DFT results

Cu2SnTe3 in #44, +1.5% (010) biaxial strain, out-of-plane dimension fixed
functional: HISS
remark: doubtful
theoretical band gap: 0.50 eV

Mg3SnSi2O8 in C2/m, -2% biaxial strain in the (100) plane
functional: DD-RSH-CAM
theoretical smallest direct gap: 4.584 eV

NaBa4Ta3O12 in Im-3m, +1.5% shear strain between [110] and [001]
functional: HSE06
theoretical band gap: 4.63 eV

La4Al2O in #139, under +1.2% shear between [110] and [001]
functional: r2SCAN
mean distance to the nearest neighbour: 2.808 Å
shortest distance from Al to its first shell of neighbours: 3.193 Å
longest distance from Al to its first shell of neighbours: 3.549 Å

LaCoH5 in #71, under an applied pressure of 2 GPa
functional: r2SCAN
lattice constant a: 3.786 Å
lattice constant b: 4.790 Å
lattice constant c: 6.657 Å
density: 5.581 g/cm³
mean distance to the nearest neighbour: 1.712 Å
shortest distance from H to its first shell of neighbours: 1.539 Å

FeAu in #166
functional: r2SCAN
remark: doubtful
mean Fermi velocity: 4.253 10⁵ m/s

Ir4HgAl3 in P4/mmm
functional: MACE-MPA-0 (machine-learned potential)
remark: doubtful: it relaxed to a cell whose proportions differ from the given one's by over 8%
energy of formation: -0.48 eV/atom

YInCu2Te4 in #10
functional: PBEsol
volume: 26.8 Å³/atom

NiW3 in #225
functional: EAM (force field)
shear modulus (Hill average): 116.9 GPa
Young's modulus (Hill average): 301.3 GPa
elastic constant C11: 368.9 GPa
elastic constant C12: 171.7 GPa
elastic constant C44: 131.0 GPa
Poisson's ratio (Hill average): 0.288

PdAu2 in #12, uniaxial [010] strain of -1.2%
functional: r2SCAN
remark: doubtful
energy relative to the unstrained cell: 0.454 meV/atom

LuInAl2O6 in #123
functional: PBEsol
theoretical band gap: 0.00 eV

Ni3Pd2Cu in #164, under an applied pressure of 3 GPa
functional: PBEsol
volume: 12.0 Å³/atom